{"compound": "Fe3Ni3Pd2", "space_group": "Cmmm, orthorhombic", "method": "EAM (force field)", "transverse speed of sound in a polycrystal [km/s]": 2.279, "elastic Debye temperature [K]": 330.1}
{"compound": "CsRbSr2Sb2", "space_group": "P4mm", "method": "HSE06", "transverse speed of sound in a polycrystal [km/s]": 1.352, "elastic Debye temperature [K]": 124.5}
{"compound": "Cu3Nb2O8", "space_group": "P-1", "method": "PBEsol", "remark": "not the ground state", "transverse speed of sound in a polycrystal [km/s]": 2.920, "elastic Debye temperature [K]": 431.8}
{"compound": "Ba2MgBi2", "space_group": "Cmc21, orthorhombic", "method": "PBEsol", "transverse speed of sound in a polycrystal [km/s]": 1.603, "elastic Debye temperature [K]": 156.6}
{"compound": "CoIrSb2P2", "space_group": "Pc", "method": "PET-OMat-S+D3(BJ) (machine-learned potential)", "transverse speed of sound in a polycrystal [km/s]": 3.149, "elastic Debye temperature [K]": 403.0}
{"compound": "MgZnGeO4", "space_group": "Imma", "method": "PBEsol", "transverse speed of sound in a polycrystal [km/s]": 4.000, "elastic Debye temperature [K]": 612.5}
{"compound": "ordered Cd0.8Hg0.2Te0.1S0.3Se0.6", "space_group": "Pm, monoclinic", "method": "Stillinger-Weber (force field)", "transverse speed of sound in a polycrystal [km/s]": 2.193, "elastic Debye temperature [K]": 240.9}
{"compound": "TaW2B6", "space_group": "R-3m, rhombohedral", "method": "MACE-MPA-0 (machine-learned potential)", "transverse speed of sound in a polycrystal [km/s]": 3.492, "elastic Debye temperature [K]": 554.9}
{"compound": "Ge9C", "space_group": "Cm", "method": "PBEsol", "transverse speed of sound in a polycrystal [km/s]": 3.151, "elastic Debye temperature [K]": 380.7}
{"compound": "CeNiAlSi3", "space_group": "Cmcm, orthorhombic", "method": "PET-OMat-S (machine-learned potential)", "remark": "doubtful: it relaxed to a cell whose proportions differ from the given one's by over 8%", "transverse speed of sound in a polycrystal [km/s]": 2.827, "elastic Debye temperature [K]": 371.4}
{"compound": "ordered Zn0.25Hg0.75Se", "space_group": "Cm, monoclinic", "method": "PBEsol", "transverse speed of sound in a polycrystal [km/s]": 1.460, "elastic Debye temperature [K]": 162.9}
{"compound": "NiPt7Sn8", "space_group": "P-3m1, trigonal", "method": "PET-OMat-S (machine-learned potential)", "transverse speed of sound in a polycrystal [km/s]": 1.805, "elastic Debye temperature [K]": 221.1}
{"compound": "CrMoAg6S8", "space_group": "Amm2, orthorhombic", "method": "SevenNet-0 (machine-learned potential)", "transverse speed of sound in a polycrystal [km/s]": 1.508, "elastic Debye temperature [K]": 178.6}
{"compound": "HfLi4Hg", "space_group": "C2/m, monoclinic", "method": "r²SCAN", "transverse speed of sound in a polycrystal [km/s]": 1.325, "elastic Debye temperature [K]": 167.1}
{"compound": "Ca4Co4B3C", "space_group": "I4mm, tetragonal", "method": "SevenNet-0 (machine-learned potential)", "transverse speed of sound in a polycrystal [km/s]": 2.621, "elastic Debye temperature [K]": 336.7}
{"compound": "Mg3TaTi2Os6", "space_group": "Cmmm, orthorhombic", "method": "r²SCAN", "transverse speed of sound in a polycrystal [km/s]": 2.626, "elastic Debye temperature [K]": 353.4}
{"compound": "TiTa2Si2Ge4", "space_group": "C2", "method": "PET-MAD-S 1.6 (machine-learned potential)", "transverse speed of sound in a polycrystal [km/s]": 3.511, "elastic Debye temperature [K]": 464.5}
{"compound": "PtCu4Ag", "space_group": "C2/m, monoclinic", "method": "PET-OMAD-S (machine-learned potential)", "transverse speed of sound in a polycrystal [km/s]": 1.971, "elastic Debye temperature [K]": 282.1}
{"compound": "Pu2TaRh9", "space_group": "P-3m1, trigonal", "method": "PET-OMat-S (machine-learned potential)", "transverse speed of sound in a polycrystal [km/s]": 2.490, "elastic Debye temperature [K]": 331.9}
{"compound": "ScHfZr5Ti", "space_group": "Amm2", "method": "MACE-MPA-0 (machine-learned potential)", "transverse speed of sound in a polycrystal [km/s]": 2.454, "elastic Debye temperature [K]": 290.0}
{"compound": "MgScGaSe4", "space_group": "P222, orthorhombic", "method": "SevenNet-0 (machine-learned potential)", "transverse speed of sound in a polycrystal [km/s]": 1.745, "elastic Debye temperature [K]": 191.9}
{"compound": "Pt6CuNi3Al6", "space_group": "I4mm, tetragonal", "method": "EAM (force field)", "remark": "doubtful: it relaxed to a cell whose proportions differ from the given one's by over 8%", "transverse speed of sound in a polycrystal [km/s]": 2.163, "elastic Debye temperature [K]": 298.5}
{"compound": "Ti4Co16CuNi3", "space_group": "P-43m, cubic", "method": "PET-OMat-S (machine-learned potential)", "transverse speed of sound in a polycrystal [km/s]": 3.073, "elastic Debye temperature [K]": 447.4}
{"compound": "ordered Zn0.4Cd0.2Hg0.4Se0.4Te0.6", "space_group": "Cm, monoclinic", "method": "Stillinger-Weber (force field)", "transverse speed of sound in a polycrystal [km/s]": 1.768, "elastic Debye temperature [K]": 191.4}